Calculated properties

r²SCAN run on Ni4GeSi3 (space group P21/m) (remark: the crystal is unstable) finished: energy given off on taking up solid Al = 0.93 eV per Al atom
r2SCAN+rVV10 run on Y5C2Te3 (space group P-6m2), species: Al, start: crystal (remark: the crystal is unstable) finished: energy given off on taking up solid Al = 0.82 eV per Al atom
r²SCAN run on Pa2SnO2 (space group I4/mmm) finished: energy given off on taking up solid Al = 0.31 eV per Al atom, mass that the first step takes up as Al = 4.4 %
r²SCAN run on Sr7In3O2 (space group Cmmm) finished: energy given off on taking up solid Al = 0.37 eV per Al atom, mass that the first step takes up as Al = 6.8 %